r2SCAN predicts that the Ca2ZnWO6(11-3) surface in P2_1/c, #14 has an E_surf of 1.06 J/m^2. r2SCAN predicts that Hf2Ta2Al3 in P6/mmm, #191 has a shear modulus of 104 GPa and an elastic modulus (E) of 253 GPa. r2SCAN predicts that Sc6IrTe2 in P-62m, #189 (remark: the magnetic order is undecided) has a total magnetic moment per atom of 0.09 μB/atom. r2SCAN predicts that Mg7Ga in Pmmn has a formation energy per atom of -0.04 eV atom⁻¹. r2SCAN predicts that AgRh2S4 in Fd-3m, #227 has a formation energy E_f of the most favorable swap defect between two different elements of 1.63 eV. r2SCANh gives CaPb15Tm8Sb8O48 in P1 a formation energy per atom of -2.14 eV atom⁻¹. r2SCAN predicts that V4W3Al in R3m, #160 has a shear modulus of 89 GPa and an elastic modulus (E) of 233 GPa. r2SCAN predicts that Ra3Sc2O6 in I4/mmm, #139 has a shallow-donor binding energy in the hydrogenic effective-mass approximation of 130.9 meV, an aB* of a hydrogen-like donor of 3.2 Å and a static relative permittivity εr screening a point charge of 18.3.